Computed values

## silver manganese fluoride AgMnF5 (space group P-1, No. 2)
r2SCAN+U results
density: 4.42 g/cm³
states at Fermi level: 0.21 per eV per atom

## post-aragonite BaCO$_3$
r2SCAN+rVV10 results
density: 5.04 g/cm³
energy above competing phases: 28 meV/atom
cohesive energy: 6.16 eV/atom
expt.: BaCO3 (Pnma): density 4.3 g/cm³ (synthetic)

## monoclinic NiLi$_2$F$_5$ (space group Cm)
r2SCAN+U results
density: 3.40 g/cm³

## tetragonal CoLaSi$_3$ (space group I4mm)
r²SCAN results
density: 5.60 g/cm³
cohesive energy: 5.15 eV/atom
states at Fermi level: 0.37 per eV per atom

## monoclinic BaSi$_3$O$_7$ (space group C2)
r²SCAN results
density: 3.62 g/cm³
energy above competing phases: 81 meV/atom
cohesive energy: 6.32 eV/atom

## K2MgSiS4 (space group C2)
r²SCAN results
density: 1.98 g/cm³
energy above competing phases: 36 meV/atom
cohesive energy: 3.84 eV/atom

## monoclinic ReLa$_2$O$_6$ (space group P2$_1$/c)
r²SCAN results
density: 6.89 g/cm³
energy above competing phases: 69 meV/atom
cohesive energy: 6.50 eV/atom

## Cs2RaCaI6 (space group P21/c)
r2SCAN+rVV10 results
density: 4.33 g/cm³
energy above competing phases: 47 meV/atom
cohesive energy: 3.28 eV/atom

## AcI3 (space group P63/m)
r²SCAN results
density: 5.84 g/cm³
energy above competing phases: -304 meV/atom
cohesive energy: 3.67 eV/atom

## MoCrB4 (space group R3m)
r²SCAN results
density: 6.27 g/cm³
energy above competing phases: 16 meV/atom
cohesive energy: 6.03 eV/atom
states at Fermi level: 0.35 per eV per atom

## rhombohedral Zr$_2$B$_2$H$_3$ (space group R-3m)
PBE results
density: 5.89 g/cm³
energy above competing phases: 124 meV/atom
cohesive energy: 5.09 eV/atom
states at Fermi level: 0.30 per eV per atom

## orthorhombic VCsF$_4$ (space group Pmmn)
r2SCAN+U results
density: 4.36 g/cm³
energy above competing phases: -18 meV/atom

## SrTi(BO3)2 (space group P63/m)
r²SCAN results
density: 3.71 g/cm³
energy above competing phases: 13 meV/atom
cohesive energy: 6.63 eV/atom

## rhombohedral ZnMnSb (space group R3m)
r²SCAN results
density: 6.56 g/cm³
energy above competing phases: 111 meV/atom
cohesive energy: 2.47 eV/atom
states at Fermi level: 0.30 per eV per atom
expt.: ZnMnSb (ZrSiSe type, P4/nmm): density 7.11 g/cm³ (refined occupancies Mn 0.889, Zn 0.942, X-ray diffraction)

## tetragonal BiMgNa (space group P4/nmm)
r2SCAN+rVV10 results
density: 5.01 g/cm³
energy above competing phases: -97 meV/atom
cohesive energy: 2.35 eV/atom

## tetragonal ZrPbF$_8$ (space group I-4m2)
r2SCAN+rVV10 results
density: 6.04 g/cm³
energy above competing phases: 23 meV/atom
cohesive energy: 4.69 eV/atom

## tetragonal Th$_2$SbTe (space group P4/mmm)
r²SCAN results
density: 10.27 g/cm³
cohesive energy: 5.29 eV/atom
states at Fermi level: 0.64 per eV per atom

## AgAuI2 (space group P-42m)
r2SCAN+rVV10 results
density: 7.08 g/cm³
energy above competing phases: 23 meV/atom
cohesive energy: 2.61 eV/atom

## rhombohedral TcReCa$_2$O$_6$ (space group R-3)
r²SCAN results
density: 6.52 g/cm³
cohesive energy: 5.86 eV/atom

## BaCu2GeSe4 (space group P2/c)
r²SCAN results
density: 5.07 g/cm³
energy above competing phases: 130 meV/atom
cohesive energy: 3.70 eV/atom
expt.: BaCu2GeSe4 (trigonal, P31): density 5.462 g/cm³ (single crystal, from X-ray cell)

## orthorhombic TiNaRbO$_3$ (space group Cmcm)
r²SCAN results
density: 3.80 g/cm³
energy above competing phases: -29 meV/atom
cohesive energy: 5.17 eV/atom

## rhombohedral AuEuGe (space group R32)
r²SCAN results
density: 10.22 g/cm³
energy above competing phases: -21 meV/atom
cohesive energy: 3.97 eV/atom
states at Fermi level: 0.66 per eV per atom

## hexagonal PdEuP (space group P6$_3$/mmc)
r²SCAN results
density: 7.76 g/cm³
cohesive energy: 4.44 eV/atom
states at Fermi level: 1.26 per eV per atom

## KNaPdAs2 (space group Cmcm)
r²SCAN results
density: 4.30 g/cm³
energy above competing phases: -22 meV/atom
cohesive energy: 2.96 eV/atom